First-principles data

At the r2SCAN+rVV10 level, acetone adsorbed on bare NiAl(110) (coverage 1.08 per nm², intact) shows a deformation energy of the surface of 0.47 eV, a deformation energy of the adsorbate of 2.96 eV, an interaction energy between the distorted adsorbate and distorted surface of -4.34 eV and a nonlocal vdW term of the adsorption energy of -0.37 eV.

According to r2SCAN+rVV10, Te(SiMe3)2 adsorbed on hydroxylated α-Al2O3(0001), with 15.3 bridging OH per nm² (coverage 0.73 per nm², intact) has a deformation energy of the surface of 0.02 eV, a deformation energy of the adsorbate of 0.12 eV, an interaction energy between the distorted adsorbate and distorted surface of -1.03 eV and a nonlocal vdW term of the adsorption energy of -0.57 eV.

According to r2SCAN+rVV10, PH3 on the clean Ti-terminated TiN(111) surface (coverage 1.08 per nm², intact) (remark: the slab's magnetism is unchecked; the slab's magnetism is probably much exaggerated; at best metastable, as a reacted form is lower in r2SCAN+rVV10) has a deformation energy of the surface of 0.04 eV, a deformation energy of the adsorbate of 0.79 eV, an interaction energy between the distorted adsorbate and distorted surface of -2.28 eV, a nonlocal vdW term of the adsorption energy of -0.24 eV, a change in vibrational zero-point energy (ZPE) due to adsorption of 0.02 eV and a largest harmonic wavenumber of the adsorbed species of 1626 cm-1.

At the r2SCAN+rVV10 level, SiH3(NEt2) adsorbed on bare Mo(110) (coverage 0.89 per nm², intact) (remark: at best metastable, as a reacted form is lower in r2SCAN+rVV10) shows a deformation energy of the surface of 0.18 eV, a deformation energy of the adsorbate of 2.17 eV, an interaction energy between the distorted adsorbate and distorted surface of -5.75 eV and a nonlocal vdW term of the adsorption energy of -0.69 eV.

According to r2SCAN+rVV10, N2O adsorbed at the bare (101) facet of anatase-phase TiO2 (coverage 0.86 per nm², intact) has a deformation energy of the surface of 0.06 eV, a deformation energy of the adsorbate of 0.01 eV, an interaction energy between the distorted adsorbate and distorted surface of -0.59 eV, a nonlocal vdW term of the adsorption energy of -0.17 eV, a change in vibrational zero-point energy (ZPE) due to adsorption of 0.04 eV and a largest harmonic wavenumber of the adsorbed species of 2382 cm-1.

According to r2SCAN+rVV10, HNEtMe adsorbed on bare Rh(111) (coverage 1.01 per nm², intact) has a deformation energy of the surface of 0.09 eV, a deformation energy of the adsorbate of 0.11 eV, an interaction energy between the distorted adsorbate and distorted surface of -1.85 eV and a nonlocal vdW term of the adsorption energy of -0.49 eV.

According to r2SCAN+rVV10, Ta(NMe2)5 adsorbed on bare α-quartz SiO2(0001), closed by siloxane bridges (coverage 0.70 per nm², intact) has a deformation energy of the surface of 0.00 eV, a deformation energy of the adsorbate of 0.03 eV, an interaction energy between the distorted adsorbate and distorted surface of -0.68 eV and a nonlocal vdW term of the adsorption energy of -0.56 eV.

According to r2SCAN+rVV10, MeOH adsorbed on Co(0001), with a full layer of H in fcc hollows (coverage 1.19 per nm², intact) has a deformation energy of the surface of 0.01 eV, a deformation energy of the adsorbate of 0.00 eV, an interaction energy between the distorted adsorbate and distorted surface of -0.28 eV, a nonlocal vdW term of the adsorption energy of -0.17 eV, a change in vibrational zero-point energy (ZPE) due to adsorption of 0.02 eV and a largest harmonic wavenumber of the adsorbed species of 3794 cm-1.

At the r2SCAN+rVV10 level, HfCp2Cl2 adsorbed on bare Cu(111) (coverage 1.14 per nm², intact) shows a deformation energy of the surface of 0.04 eV, a deformation energy of the adsorbate of 0.05 eV, an interaction energy between the distorted adsorbate and distorted surface of -1.01 eV and a nonlocal vdW term of the adsorption energy of -0.66 eV.

At the r2SCAN+rVV10 level, atomic H adsorbed on bare IrO2(110) (coverage 0.83 per nm²) (remark: the thin slab distorts) shows a deformation energy of the surface of 0.26 eV, an interaction energy between the distorted adsorbate and distorted surface of -4.08 eV, a nonlocal vdW term of the adsorption energy of -0.03 eV, a change in vibrational zero-point energy (ZPE) due to adsorption of 0.31 eV and a largest harmonic wavenumber of the adsorbed species of 3655 cm-1.

According to r2SCAN+rVV10, BCl3 adsorbate on the clean (110) surface of tungsten (coverage 0.88 per nm², intact) (remark: at best metastable, as a reacted form is lower in r2SCAN+rVV10) has a deformation energy of the surface of 0.19 eV, a deformation energy of the adsorbate of 1.97 eV, an interaction energy between the distorted adsorbate and distorted surface of -4.51 eV, a nonlocal vdW term of the adsorption energy of -0.54 eV, a change in vibrational zero-point energy (ZPE) due to adsorption of -0.01 eV and a largest harmonic wavenumber of the adsorbed species of 595 cm-1.

According to r2SCAN+rVV10, NO on clean Ge(100)-p(2×2) with buckled dimers (coverage 0.78 per nm², intact) has a deformation energy of the surface of 0.11 eV, a deformation energy of the adsorbate of 0.04 eV, an interaction energy between the distorted adsorbate and distorted surface of -0.99 eV, a nonlocal vdW term of the adsorption energy of -0.11 eV, a change in vibrational zero-point energy (ZPE) due to adsorption of 0.04 eV and a largest harmonic wavenumber of the adsorbed species of 1637 cm-1.

At the r2SCAN+rVV10 level, CoCp2 adsorbed on bare Ir(111) (coverage 0.98 per nm², intact) (remark: partly dissociated, with a bond stretched by over 18%) shows a deformation energy of the surface of 0.68 eV, a deformation energy of the adsorbate of 6.71 eV, an interaction energy between the distorted adsorbate and distorted surface of -9.68 eV and a nonlocal vdW term of the adsorption energy of -1.22 eV.

At the r2SCAN+rVV10 level, SiMe3(NHSiMe3) adsorbed on amorphous Si3N4 with 4.3 NH2 and 4.3 NH per nm² (coverage 0.86 per nm², intact) (remark: one small patch, and a learned potential made the glass; the surface is metastable, as it has a lower form) shows a deformation energy of the surface of 0.05 eV, a deformation energy of the adsorbate of 0.04 eV, an interaction energy between the distorted adsorbate and distorted surface of -0.90 eV and a nonlocal vdW term of the adsorption energy of -0.61 eV.

At the r2SCAN+rVV10 level, benzene adsorbed on amorphous Si2N2O with 1.7 NH2, 3.4 OH and 3.4 NH per nm² (coverage 0.85 per nm², intact) (remark: one small patch, and a learned potential made the glass; the surface is metastable, as it has a lower form) shows a deformation energy of the surface of 0.01 eV, a deformation energy of the adsorbate of 0.00 eV, an interaction energy between the distorted adsorbate and distorted surface of -0.50 eV and a nonlocal vdW term of the adsorption energy of -0.27 eV.

According to r2SCAN+rVV10, AlCl3 on O-precovered Pt(111) (quarter monolayer, fcc hollows, 2×2 periodicity) (coverage 0.94 per nm², intact) has a deformation energy of the surface of 0.27 eV, a deformation energy of the adsorbate of 0.73 eV, an interaction energy between the distorted adsorbate and distorted surface of -3.09 eV, a nonlocal vdW term of the adsorption energy of -0.51 eV, a change in vibrational zero-point energy (ZPE) due to adsorption of 0.03 eV and a largest harmonic wavenumber of the adsorbed species of 658 cm-1.

According to r2SCAN+rVV10, HfCp(NMe2)3 adsorbed on bare C54-TiSi2(001) (coverage 0.64 per nm², intact) (remark: partly dissociated, with a bond stretched by over 18%; the thin slab distorts; the surface is metastable, as it has a lower form) has a deformation energy of the surface of 0.74 eV, a deformation energy of the adsorbate of 4.20 eV, an interaction energy between the distorted adsorbate and distorted surface of -6.74 eV and a nonlocal vdW term of the adsorption energy of -1.10 eV.

According to r2SCAN+rVV10, RuO4 adsorbed on Si(111), with one CH3 on each top Si atom (coverage 0.87 per nm², intact) (remark: the gap nearly closes, so it's sensitive to the cell and method; at best metastable, as a reacted form is lower in r2SCAN+rVV10) has a deformation energy of the surface of 0.01 eV, a deformation energy of the adsorbate of 0.03 eV, an interaction energy between the distorted adsorbate and distorted surface of -0.62 eV, a nonlocal vdW term of the adsorption energy of -0.18 eV, a change in vibrational zero-point energy (ZPE) due to adsorption of -0.02 eV and a largest harmonic wavenumber of the adsorbed species of 966 cm-1.

At the r2SCAN+rVV10 level, WF6 adsorbed on NH2/NH3-terminated AlN(0001), 3 NH2 and 1 NH3 per 4 top Al atoms (coverage 1.00 per nm², intact) (remark: the gap nearly closes, so it's sensitive to the cell and method; the slab has an unscreened polarization field) shows a deformation energy of the surface of 0.00 eV, a deformation energy of the adsorbate of 0.00 eV, an interaction energy between the distorted adsorbate and distorted surface of -0.34 eV and a nonlocal vdW term of the adsorption energy of -0.22 eV.

According to r2SCAN+rVV10, acetic acid adsorbed on bare hexagonal La2O3(0001) (coverage 0.83 per nm², intact) (remark: at best metastable, as a reacted form is lower in r2SCAN+rVV10) has a deformation energy of the surface of 1.34 eV, a deformation energy of the adsorbate of 2.58 eV, an interaction energy between the distorted adsorbate and distorted surface of -4.98 eV and a nonlocal vdW term of the adsorption energy of -0.30 eV.

According to r2SCAN+rVV10, SiPh(OMe)3 adsorbed on Si0.5Ge0.5(100)-(2×1), with one H on each dimer atom (coverage 0.41 per nm², intact) (remark: one random arrangement of the alloy) has a deformation energy of the surface of 0.01 eV, a deformation energy of the adsorbate of 0.01 eV, an interaction energy between the distorted adsorbate and distorted surface of -0.56 eV and a nonlocal vdW term of the adsorption energy of -0.45 eV.

According to r2SCAN+rVV10, MoO2Cl2 adsorption on fluorinated β-Ga2O3(010) (2.9 F_t and 8.7 F_br per nm²) (coverage 0.73 per nm², intact) (remark: the surface is metastable, as it has a lower form) has a deformation energy of the surface of 0.66 eV, a deformation energy of the adsorbate of 0.92 eV, an interaction energy between the distorted adsorbate and distorted surface of -3.33 eV, a nonlocal vdW term of the adsorption energy of -0.45 eV, a change in vibrational zero-point energy (ZPE) due to adsorption of 0.05 eV and a largest harmonic wavenumber of the adsorbed species of 1054 cm-1.

According to r2SCAN+rVV10, Hf(NMe2)4 adsorbed on bare GaN(10-10) (coverage 0.55 per nm², intact) has a deformation energy of the surface of 0.84 eV, a deformation energy of the adsorbate of 2.94 eV, an interaction energy between the distorted adsorbate and distorted surface of -8.54 eV and a nonlocal vdW term of the adsorption energy of -1.05 eV.

According to r2SCAN+rVV10, HfCp(NMe2)3 adsorbed on bare NiSi(010), in the setting Pnma, whose b is the shortest axis (coverage 0.44 per nm², intact) (remark: the thin slab distorts; the surface is metastable, as it has a lower form) has a deformation energy of the surface of 0.57 eV, a deformation energy of the adsorbate of 1.34 eV, an interaction energy between the distorted adsorbate and distorted surface of -4.30 eV and a nonlocal vdW term of the adsorption energy of -1.12 eV.